zinc-blende GaAs in No. 216, arsenic–vacancy complex ($\mathrm{As_{Ga}}$–$\mathrm{V_{Ga}}$), charge 0, spin 1/2, about C1 symmetry, nucleus: As with 3 Ga at 2.42 to 2.45 Å, 3.66 Å from the atom with the most spin
functional: DFT-HSE06
remark: probably depends on the cell's size; rough, as it's sensitive to the k-mesh
arsenic-75 quadrupolar coupling constant C$_Q$: -41.5 MHz
quadrupole asymmetry parameter: 0.25